DFT results

charge-compensated Sr-doped tetragonal ZrO₂ (P42/nmc) with Sr on 6.25% of cation sites and vacancies on 3.12% of O sites, clamped to the polar phase's (111) plane at 0% biaxial strain, in its own lowest orientation, one quasi-random Zr30Sr2O62 cell by DFT-PBEsol (remark: not checked against measurements) -> minimum pseudocubic lattice parameter 5.091 Å, intermediate pseudo-cubic cell parameter 5.123 Å, pseudocubic long-axis length 5.180 Å
bare TiN(100), bis(ethylcyclopentadienyl)ruthenium adsorbed on a full inhibitor layer of hexamethyldisilazane (bound by SiMe3(NHSiMe3) → Si2C6H18N* + ½ H2; 1.7 per nm²), less one molecule per cell,, 1.78 nm² cell by r2SCAN+rVV10 -> nearest-neighbour distance from the molecule's C to surface Ti 2.87 Å, Ru height of the precursor above the pristine layer's top heavy atom -0.3 Å, net charge of the adsorbed molecule by Bader charge analysis -0.04 e
low-density non-crystalline InGaZnO₄ (mass density 5.24 g/cm³), In atom (bonded to 5 O; 2.67 Å from the defect) at interstitial H (charge +1; as a hydroxyl; nearest metals Zn at 2.4 Å, In at 2.5 Å, In at 2.7 Å, In at 2.7 Å and Zn at 3.6 Å) by HSE06 on r2SCAN geometries (remark: such values missed their lab check, which had only other elements; a learned potential made the glass) -> C_Q (e²qQ/h) of ¹¹⁵In 183 MHz
Ru(0001) with 4.0 Cl per nm² on its terrace, etch step *RuCl3 + *Cl → RuCl4(g) (the Ru is an adatom, and takes Cl from the terrace), 1.01 nm² cell by r2SCAN+rVV10 (remark: the saddle may be that of another motion) -> net Bader charge on the reacting Cl atom at the saddle point -0.50 e
an isolated pair of neutral Ag and Ba atoms, lowest electronic state found by scalar-relativistic r2SCAN -> energy of the next electron configuration found above the lowest at 0.9 Å separation 0.34 eV, energy of the next electron configuration found above the lowest at 1 Å separation 0.25 eV, energy of the next electron configuration found above the lowest at 1.1 Å separation 0.57 eV, energy of the next electron configuration found above the lowest at 1.2 Å separation 0.69 eV, energy of the next electron configuration found above the lowest at 1.3 Å separation 0.67 eV, energy of the next electron configuration found above the lowest at 1.4 Å separation 0.56 eV
H + MoO₂Br₂ → HBr + MoO₂Br (abstraction, gas phase) by ωB97X-D3(BJ) -> activation entropy ΔS‡ at 298 K and 1 bar for the doublet pathway from isolated reactants -92.8 J/(mol K), ΔE_ZPE (doublet TS minus separated reactants) 11.7 kJ/mol
polar orthorhombic (Pca21) HfO2 with Zr on 75% of the cation sites, with the dopants filling adjacent cation planes in turn, normal to the polar phase's c axis, stress-free, Zr24Hf8O64 cell, uniform polarization reversal with the polar and spacer layers swapping roles by DFT-PBEsol (remark: not checked against measurements; another path to the same state is lower) -> polarization switching barrier 101.6 meV per formula unit
the gas-phase reaction Mn(EtCp)2 + HF → Mn(EtCp)F + EtCpH by transition-state theory on r2SCAN-D4//PBE0-D3(BJ) (remark: not checked against measurements; a ground state's spin is unsure; the products need a change of spin; the barrier from the reactants' complex may be much higher) -> log10 of the pseudo-first-order rate constant in s⁻¹ at 100 Pa of co-reactant and 200 °C -7.3, log10 of the pseudo-first-order rate constant in s⁻¹ at 100 Pa of co-reactant and 300 °C -5.5, log10 of the pseudo-first-order rate constant in s⁻¹ at 100 Pa of co-reactant and 400 °C -4.1